Computed values

Within r²SCAN+rVV10, hydroxylated m-HfO2(-111) [2.3 terminal + 2.3 bridging OH nm⁻², 1.5 OH nm⁻² → Br] (lateral cell area of 1.31 nm²) (remark: from a provisional projection) is found to have a ⟨ICOHP⟩ of intact Hf–O back bonds, before modification, surface Hf sites taking up 1 added Br of -4.13 eV and a mean ICOHP of the intact Hf–O back bonds after modification, for surface Hf bonded to 1 added Br of -4.40 eV. OH-terminated α-quartz SiO2(0001) (9.7 geminal OH per nm²) after uptake of 5.6 HCl per nm² (lateral cell area of 1.44 nm²) was studied in r²SCAN+rVV10 (remark: from a provisional projection), where its ⟨ICOHP⟩ of intact Si–O back bonds, before modification, surface Si sites taking up 1 added Cl equals -8.92 eV and its mean ICOHP of the intact Si–O back bonds after modification, for surface Si bonded to 1 added Cl equals -8.85 eV. TiO2 (anatase) (101) surface, clean before treatment, with O loss of 7.8 atoms/nm² compensated by 2 F per lost O (lateral cell area of 1.16 nm²) was studied in r²SCAN+rVV10 (remark: a rebuilt layer, which a real surface needn't reach; from a provisional projection), where its ⟨ICOHP⟩ of intact Ti–O back bonds, before modification, surface Ti sites taking up 2 added F equals -4.11 eV and its mean ICOHP of the intact Ti–O back bonds after modification, for surface Ti bonded to 2 added F equals -4.12 eV. Within r²SCAN+rVV10, hydroxylated rutile SnO2(110), with 4.7 terminal OH and 4.7 bridging OH per nm², after replacing 9.3 OH per nm² by Cl (lateral cell area of 1.29 nm²) (remark: from a provisional projection; sensitive to the slab's thickness) is found to have a ⟨ICOHP⟩ of intact Sn–O back bonds, before modification, surface Sn sites taking up 1 added Cl of -4.54 eV and a mean ICOHP of the intact Sn–O back bonds after modification, for surface Sn bonded to 1 added Cl of -4.34 eV. Within r²SCAN+rVV10, (0001)-oriented α-phase Al2O3 (initially adsorbate-free) with 2 Br substituted per O removed, at 0.7 O removed per nm² (lateral cell area of 1.37 nm²) (remark: from a provisional projection) is found to have a ⟨ICOHP⟩ of intact Al–O back bonds, before modification, surface Al sites taking up 1 added Br of -6.94 eV and a mean ICOHP of the intact Al–O back bonds after modification, for surface Al bonded to 1 added Br of -5.83 eV. a rearranged form of amorphous InGaZnO4 with OH, after replacing 6.9 OH per nm² by Cl (1.16 nm² cell) was studied in r²SCAN+rVV10 (remark: a rebuilt layer, which a real surface needn't reach; from a provisional projection; one patch of a glass that a learned potential made), where its ⟨ICOHP⟩ of intact Ga–O back bonds, before modification, surface Ga sites taking up 1 added Cl equals -5.74 eV and its mean ICOHP of the intact Ga–O back bonds after modification, for surface Ga bonded to 1 added Cl equals -5.81 eV. Within r²SCAN+rVV10, hydroxylated m-ZrO2 (-111) surface, bridging OH density 4.5 nm⁻², following replacement of 4.5 OH nm⁻² by F (lateral cell area of 1.33 nm²) (remark: from a provisional projection) is found to have a ⟨ICOHP⟩ of intact Zr–O back bonds, before modification, surface Zr sites taking up 1 added F of -3.98 eV and a mean ICOHP of the intact Zr–O back bonds after modification, for surface Zr bonded to 1 added F of -4.02 eV. rearranged clean β-Ga2O3(010) + 5.1 adsorbed HCl per nm² (lateral cell area of 1.37 nm²) was studied in r²SCAN+rVV10 (remark: a rebuilt layer, which a real surface needn't reach; from a provisional projection), where its ⟨ICOHP⟩ of intact Ga–O back bonds, before modification, surface Ga sites taking up 1 added Cl equals -4.55 eV and its mean ICOHP of the intact Ga–O back bonds after modification, for surface Ga bonded to 1 added Cl equals -5.04 eV. Within r²SCAN+rVV10, the initially clean wurtzite ZnO(10-10) surface after adsorption of 8.9 HF molecules per nm² (lateral cell area of 1.34 nm²) (remark: a rebuilt layer, which a real surface needn't reach; from a provisional projection) is found to have a ⟨ICOHP⟩ of intact Zn–O back bonds, before modification, surface Zn sites taking up 2 added F of -1.75 eV and a mean ICOHP of the intact Zn–O back bonds after modification, for surface Zn bonded to 2 added F of -2.11 eV.